First-principles data

CdPtF6 [R-3, rhombohedral] by SevenNet-l3i5 (machine-learned potential) -> formation energy per atom -1.73 eV per atom
InAl3O6 [Cm] by DFT-PBEsol -> formation energy per atom -2.65 eV per atom
ordered HfSi0.5Ge1.5N4 [C2/m, monoclinic] by DFT-PBEsol -> formation energy per atom -0.61 eV per atom
ordered La3Zn2Al0.5Ga0.5 [I4/mmm, tetragonal] by AM05 (remark: doubtful: it includes the strain energy of another functional's geometry) -> formation energy per atom -0.29 eV per atom
AlNiP [P63/mmc] by DFT-PBEsol -> formation energy per atom -0.34 eV per atom
InNbO4 [Cmmm] by DFT-r2SCAN -> formation energy per atom -2.46 eV per atom
Zr2CoRh [P4/mmm, tetragonal] by DFT-r2SCAN -> formation energy per atom -0.59 eV per atom
MgAgSn2 [P4/mmm] by rMS-RPBEl -> formation energy per atom -0.09 eV per atom
W2Si [P-3m1, trigonal] by DFT-HSE06 -> formation energy per atom 0.25 eV per atom
Zr2TiNbN4 [I4/mmm, tetragonal] by rev-vdW-DF2 (remark: doubtful: it includes the strain energy of another functional's geometry) -> formation energy per atom -1.79 eV per atom
In2CuO4 [I4/mmm, tetragonal] by DFT-PBEsol -> formation energy per atom -0.91 eV per atom
Lu2CoNi3 [R-3m, rhombohedral] by DFT-HSE06 -> formation energy per atom -0.35 eV per atom